First-principles data

formula & symmetry & theory & result & experiment \\
\hline
strontium nickel phosphide (SrNi$_{2}$P$_{4}$) & Fddd & r2SCAN & ΔE$_{f}$ -0.73 eV atom⁻¹ & - \\
scandium copper silicide (ScCuSi) & P6$_{3}$mc & r2SCAN & highest Γ-point phonon frequency without LO–TO splitting 339 cm^-1; lowest optical phonon frequency 136 cm^-1; root-mean-square vibrational frequency 235 cm^-1 & - \\
FeZrS & F-43m & r2SCAN & electronic contribution to the dielectric constant 19.40; lowest optical phonon frequency 230 cm^-1; highest optical phonon frequency for q → 0 including the nonanalytic term 335 cm^-1; maximum refractive index n over all polarization directions 4.40; average Born effective charge of Fe -6.08 e & - \\
KSCN & Ima2 & r2SCAN & maximum longitudinal piezoelectric stress coefficient 0.24 C/m²; maximum effective transverse piezoelectric coefficient e$_{31}$,f 0.35 C/m²; maximum energy harvesting figure of merit e$_{31}$,f²/ε 2.0 GPa; d$_{h}$ 4.7 pC/N; algebraically smallest principal piezoelectric strain constant under a polar-axis field -5.3 pC/N & - \\
AlCsP$_{2}$O$_{7}$ & P2$_{1}$/c & r2SCAN+rVV10 & min. optical phonon freq. (Γ point) 35 cm^-1; highest optical phonon frequency for q → 0 including the nonanalytic term 1289 cm^-1 & - \\
VCdO$_{3}$Cl & Pnma & r2SCAN & highest Γ-point phonon frequency without LO–TO splitting 1044 cm^-1; dominant Raman peak position (120–400 cm⁻¹ window) 164 cm^-1; dS/dΩ of the strongest Raman line within 120–400 cm⁻¹ 576.6 10⁻⁹ per cm and steradian; combined scattering efficiency of all Raman peaks from 120 to 400 cm⁻¹ (longitudinal optical phonons omitted) 1332.1 10⁻⁹ per cm and steradian; area of the dominant Raman band in the 120–400 cm⁻¹ window normalised to the whole-spectrum area 22 % & - \\
ZrI & P4/nmm & rev-vdW-DF2 & ΔE$_{f}$ -0.34 eV atom⁻¹ & - \\
calcium indium selenide (CaInSe$_{2}$) & P4/nmm & r2SCAN+rVV10 & net spin moment 0.00 μB/atom & - \\
Ba2LaNbO6 & C2/m & G0W0@r2SCAN & minimum direct G0W0 band gap (r2SCAN starting point) 4.98 eV; r2SCAN-based G0W0 direct–fundamental gap difference 0.11 eV & - \\
LiBF$_{4}$ & I4$_{1}$/amd & a learned potential, harmonic, on a structure that the potential relaxed and DFT didn't & lowest zone-center optical phonon frequency (MLIP, imaginary shown as negative) 59 cm^-1; highest Γ-point phonon frequency without LO-TO splitting (machine-learning potential) 1125 cm^-1; lowest phonon frequency at cell-doubling wavevectors from a machine-learning potential (negative if imaginary) 31 cm^-1; frequency of the most unstable phonon mode with a machine-learned interatomic potential (negative, or 0 if all modes are stable) 0 cm^-1; upper limit of the phonon spectrum predicted by an ML potential 1241 cm^-1; average vibrational frequency calculated with a machine-learned force field 432 cm^-1 & - \\
zinc platinum oxide (Zn$_{2}$Pt$_{3}$O$_{8}$) & R$\bar{3}$m & r2SCAN & crystallographic density D$_{x}$ 9.34 g/cm^3; cohesive energy (E$_{coh}$) 4.14 eV atom⁻¹ & - \\
strontium tin sulfide (Sr$_{4}$SnS$_{5}$) & I4/m & r2SCAN+rVV10 & V/N 26.7 Å³/atom & - \\
PaAsO & P4/nmm & r2SCAN & ΔE$_{f}$ -2.44 eV atom⁻¹ & - \\
Cs$_{2}$HF$_{2}$Br & P4/mmm & r2SCAN & ΔE$_{f}$ -2.26 eV atom⁻¹ & - \\
CaV2O6 & C2/m & DD-r2SCANH & bandgap difference (lowest direct − fundamental, DD-r2SCANH) 0.00 eV & - \\
lithium palladium platinum hydride (Li$_{2}$PdPtH$_{2}$) & Pmmm & r2SCAN & room-temperature resistivity 3.5 μΩ·cm & - \\
NaSn2P2 & P-3m1 & r2SCAN+rVV10 & crystallographic density D$_{x}$ 4.38 g/cm^3; decomposition energy ΔE$_{d}$ (compound minus competing phases) 73 meV per atom; cohesive energy (E$_{coh}$) 3.26 eV atom⁻¹; Fermi-level density of states 0.22 per eV per atom & - \\
cesium yttrium zinc selenide (CsYZnSe$_{3}$) & Cmcm & r2SCAN+rVV10 & electron band mass 0.63 mₑ & - \\
SnSrP$_{2}$Se$_{6}$ & P2$_{1}$ & r2SCAN+rVV10 & net spin moment 0.00 μB/atom & - \\
cesium lutetium cadmium telluride (CsLuCdTe$_{3}$) & Cmcm & r2SCAN+rVV10 & crystallographic density D$_{x}$ 6.13 g/cm^3; decomposition energy ΔE$_{d}$ (compound minus competing phases) -14 meV per atom; cohesive energy (E$_{coh}$) 3.59 eV atom⁻¹ & density = 6.106 g/cm³ (orthorhombic, X-ray density) \\
silver tin chloride (AgSnCl$_{3}$) & R3c & r2SCAN+rVV10 & crystallographic density D$_{x}$ 4.09 g/cm^3; cohesive energy (E$_{coh}$) 3.08 eV atom⁻¹ & - \\
silver gold sulfide (AgAuS) & C2/m & PBEsol & ΔE$_{f}$ -0.05 eV atom⁻¹ & - \\
cubic antiperovskite ZnNi$_{3}$N & - & PET-OMAD, Reuss's bound at 300 K (on a structure that the potential relaxed and DFT didn't) & bulk modulus in the Reuss approximation at 300 K computed with a machine-learned force field 196 GPa & - \\
rhenium boride (ReB$_{3}$) & P$\bar{6}$m2 & r2SCAN & crystallographic density D$_{x}$ 10.81 g/cm^3; decomposition energy ΔE$_{d}$ (compound minus competing phases) 28 meV per atom; cohesive energy (E$_{coh}$) 6.84 eV atom⁻¹; Fermi-level density of states 0.15 per eV per atom & - \\